DFT results

We ran MACE-MPA-0 (machine-learned potential) on ordered Sn0.5Ge0.5Hf0.5Zr0.5O3 (R3m) and found that its lowest optical-branch frequency at the BZ center (negative for an imaginary mode) is 67.40 cm^-1.

We ran DFT (r2SCAN) on Ti2TaNbCo8 (R3m) (+4.5% uniaxial strain along [11-20], other dimensions held) and found that its near-Fermi-level density of states (DOS, window half-width ≈ 0.4 eV) is 1.378 states/eV per atom.

When Ni2GaAs (Pmc21) is calculated with PET-OMat-S (machine-learned potential), the volume per atom is 13.8 A^3/atom.

When PbHg2ZnTe4 (Pmm2) (ε_biax = +1% in the (001) plane) is calculated with DFT (PBEsol), the theoretical electronic band gap is 0.16 eV.

We ran DFT (LDA) on cubic InAs (F-43m) (uniaxial strain ε = -0.75% along [111]) and found that its strain energy is 0.464 meV atom⁻¹ and its axial stress under uniaxial loading (tensile positive) is -0.673 GPa.

We ran EAM (force field) on Fe8PtNi3 (P-3m1) and found that its volume per atom is 11.7 A^3/atom.

We ran r2SCAN+rVV10 on GeSiCSn (R3m) and found that its formation energy from the elements is 0.25 eV atom⁻¹.

We ran rSCAN on WNb2CN2 (C2) (remark: doubtful: it includes the strain energy of another functional's geometry) and found that its formation energy from the elements is -0.91 eV atom⁻¹.